DFT results

DFT-r2SCAN gives the calcium indium aluminum sulfide CaInAlS4 (I-4) a piezoelectric d coefficient for hydrostatic loading of 0.0 pC/N, a highest piezoelectric charge constant in shear of 157.0 pC/N and a maximum thickness-shear electromechanical coupling coefficient k² of 35.0 %.
DFT-HSE06 gives double perovskite Tl2NiMnO6 a magnetic moment per atom of 0.50 Bohr magnetons per atom.
DFT-HSE06 predicts that NdTiNbO6 (P212121) (remark: 4f levels left out) has a calculated energy band gap of 4.65 eV.
DFT-r2SCAN predicts that the barium niobium oxide Ba3Nb16O23 (Cmmm) has a magnetic moment per atom of 0.00 Bohr magnetons per atom.